{"compound": "the gas-phase oxidative addition RhCl(PF3) + H2S → RhH(SH)Cl(PF3)", "method": "ωB97X-D3(BJ)", "q(Rh) (Hirshfeld, product) [e]": 0.31}